At the DFT (PBEsol) level, a sheet of Sn2S3Se (+2% biaxial strain in its plane) (remark: doubtful) shows an ionization energy of 6.40 eV.
At the r2SCAN meta-GGA level, a 2D form of Ge1 S1 (in the SnS lattice) (remark: doubtful: it relaxed to a cell whose proportions differ from the given one's by over 8%) shows an ionization energy of 5.43 eV.
According to HSEsol, a 2D form of Na1 Sb1 Se1 Te1 (uniaxially strained by +1.2% along a shortest lattice vector) has an ionization energy of 4.97 eV.
At the DFT (PBEsol) level, a 2D form of Mo1 S4 W1 shows an ionization energy of 5.83 eV.
According to revPBE, a 2D form of Ge1 Hf1 Si1 Te8 Zr1 (uniaxially strained by +2% along a shortest lattice vector) has an ionization energy of 4.81 eV.
At the PW91 level, a 2D form of Al1 Ga2 In3 Se6 (remark: doubtful) shows an ionization energy of 5.93 eV.
At the DFT (PBEsol) level, a 2D form of Bi1 Sb1 Te3 (+0.5% in-plane biaxial strain) shows an ionization energy of 5.14 eV.
According to DFT (PBE), a sheet of HfTiS6 (-2% biaxial strain in its plane) (remark: doubtful) has an ionization energy of 5.51 eV.
According to DFT (PBE), a sheet of InSbSeTe2 (+1% biaxial strain in its plane) (remark: doubtful) has an ionization energy of 5.44 eV.
According to DFT (PBE), a sheet of GeSc2STe3 (remark: doubtful) has an ionization energy of 4.97 eV.
At the DFT (PBEsol) level, a 2D form of Bi1 Sb5 Se9 (uniaxial strain εyy = +2.4%, y in-plane and ⊥ shortest lattice vector) shows an ionization energy of 5.46 eV.
At the PW91 level, a 2D form of Cd1 O4 Sn3 (remark: doubtful) shows an ionization energy of 4.50 eV.
At the DFT (PBE) level, a 2D form of Bi2 Sb1 Sc1 Se2 Te4 (+3% in-plane biaxial strain) (remark: doubtful) shows an ionization energy of 5.63 eV.
At the DFT (PBEsol) level, a sheet of GeBiSbTe4 (+1% biaxial strain in its plane) (remark: doubtful) shows an ionization energy of 4.75 eV.
At the r2SCAN meta-GGA level, a 2D form of Cl3 Ti1 shows an ionization energy of 5.50 eV.
According to r2SCAN+rVV10, a 2D form of Br1 O1 V1 (+1.5% in-plane biaxial strain) has an ionization energy of 5.63 eV.
At the optB86b-vdW level, a 2D form of Mo1 Se4 W1 (+0.8% in-plane biaxial strain) shows an ionization energy of 5.45 eV.
At the rSCAN level, a 2D form of S1 Se1 Zr1 (remark: doubtful) shows an ionization energy of 6.24 eV.
At the DFT (PBEsol) level, a sheet of Sn2PtS4Se2 (-0.8% biaxial strain in its plane) shows an ionization energy of 6.09 eV.
At the PBE0@PBE level, a 2D form of Mg1 O2 Pb1 (-3% in-plane biaxial strain) (remark: doubtful) shows an ionization energy of 5.37 eV.
According to DFT (PBEsol), a 2D form of S1 Se1 W1 has an ionization energy of 5.37 eV.
At the DFT (PBE) level, a 2D form of As1 Bi1 Se2 Te1 (in the BiSbSe2Te lattice) (remark: doubtful) shows an ionization energy of 5.78 eV.
At the r2SCAN meta-GGA level, a 2D form of Mo1 S1 Se1 (+4.8% in-plane biaxial strain) shows an ionization energy of 5.59 eV.
According to DFT (PBEsol), a 2D form of O1 Pb1 (uniaxial strain εyy = +3%, y in-plane and ⊥ shortest lattice vector) has an ionization energy of 4.71 eV.